Within PBEsol in Quantum ESPRESSO on VASP's geometries, monolayer α-In2Se3-type GaInTe3 whose planes run Te, Ga, Te, In, Te from the bottom (polar form with its fourfold metal at the bottom, uniform polarization reversal at fixed lattice) (remark: not checked against measurements; just the reversed form's energy, as that has little or no well; the gap closes away from the polar form, so it's sensitive to the k-mesh) is found to have a switching barrier (from the polar form) of 292.65 meV per 5-atom cell.

monolayer α-In2Se3-type GaInS3 whose planes run S, Ga, S, In, S from the bottom (polar form with its fourfold metal at the bottom, uniform polarization reversal at fixed lattice) was studied in HSE06 on r2SCAN+rVV10 geometries (remark: not checked against measurements; not at this method's own saddle), where its switching barrier (from the polar form) equals 524.84 meV per 5-atom cell.